crystal, functional, remark, static dielectric constant
amorphous 28.7B₂O₃–52.9SiO₂–18.4P₂O₅ (mol%), DFT (r2SCAN), a learned potential made the glass, 4.184